Calculated properties

Formula, Space group, Case, Theory, Remark, Calculated E_gap [eV]
europium(II) molybdate, I4_1/a, "(001) slab, slab thickness = 5.8 Å", GGA-PBEsol, doubtful: the gap is so narrow that the bands may be crossed or inverted, 0.13
ordered In0.75Ga0.25P0.75Sb0.25, Amm2, -, HSE, -, 0.85
Co3Cu, -, "thin (11-20)-oriented layer, parent-cubic {110} orientation, with a thickness of about 7 Å", HSE, -, 0.00
SrGaTaO5, C2/c, "(010) surface, 9.2 Å film", GGA-PBEsol, -, 1.46
Mg2Ru2Sn, P4/mbm, "(100) surface, 6.6 Å film", rev-vdW-DF2, -, 0.00
HfRuFeGa, F-43m, "(110) slab, slab thickness = 8.6 Å", HSE, -, 0.00
CaMg2S3, Immm, "(010) slab, slab thickness = 10.8 Å", LDA, -, 2.98
Ti2Pd2GaBi, I-42d, "(110) slab, slab thickness = 4.3 Å", r²SCAN, doubtful: the gap is so narrow that the bands may be crossed or inverted, 0.08
GaAl2B2N5, Imm2, "(010) slab, slab thickness = 14.3 Å", GW (G0W0 from r2SCAN), -, 3.53
aluminum monosulfide, Fm-3m, -, MS2, -, 0.00
Sc2NiAl, -, "(110) film, about 9 Å thick, with Ga for the outermost Al", GGA-PBEsol, -, 0.00
CaMgSb2, Pmmn, "(100) slab, slab thickness = 10.9 Å", GGA-PBEsol, -, 0.00